According to DFT-r2SCAN, the neutral point defect Liᵢ in infinite-layer CaCuO₂ (32-atom supercell, referenced to the pure elements) has a ΔEf of 0.26 eV.